Calculated properties

According to r²SCAN+D3(BJ)-ATM+SOC, the (11-20) surface of Al2PSb (R3m, rhombohedral) (6.2 Å thick film) has an electron affinity of 4.96 eV. According to mBEEF, Sn substituting for Al in TiCu2Al (Fm-3m) (1 in 8) has a density of states within about 0.4 eV of the Fermi level of 0.433 states/eV per atom. At the r2SCAN level, the (100) surface of CoPd5 (Cmmm, orthorhombic) (5.7 Å thick film) shows a net magnetic moment of 0.65 μB per atom. At the PBEsol level, Sr3Ca3Sn2Si (P-62c, hexagonal) shows an energy of mixing from SrCaSn and SrCaSi in the P-62m structure of 6.011 meV/atom.